Calculations on rhombohedral PuYbO4 [R-3m] with DFT-r2SCAN yield a hole mass (in the ab plane) of 2.2 m_e and a hole mass (along c) of 1.6 m_e.